Simulation summary

HfZn2Ga (#22) was studied in GGA-PBEsol (remark: doubtful: the cell and its end members may not have kept one structure), where its ΔH_mix relative to HfGa3 (I4/mmm) and HfZn3 (I4/mmm) equals 84.41 meV/atom.